{"formula": "an O vacancy near the interface of Al2O3 on Ga-terminated GaAs(001)", "case": "0.1 Å into the amorphous Al2O3 from interface 2, the lower cation-terminated (001) face of GaAs against Al2O3, at a site bonded to 1 Al + 2 Ga", "xc": "TASK", "remark": "one site in one model; one charge is only metastable; the same calculation in HSE06 missed its lab check", "thermodynamic charge transition level ε(+1/0) referenced to the GaAs valence band maximum [eV]": -0.36, "thermodynamic charge transition level ε(-1/-2) referenced to the GaAs valence band maximum [eV]": 1.79}
{"formula": "arsenic vacancy near the interface of (110)-oriented GaAs with HfO2", "case": "7.1 Å into the GaAs from interface 1, the upper (110) face of GaAs against HfO2, site bonded to 4 Ga", "xc": "DFT-r2SCAN", "remark": "one site in one model; a metastable level in HSE06; the same calculation in HSE06 missed its lab check", "thermodynamic charge transition level ε(+1/0) referenced to the GaAs valence band maximum [eV]": 0.48, "thermodynamic charge transition level ε(0/-1) referenced to the GaAs valence band maximum [eV]": 0.36}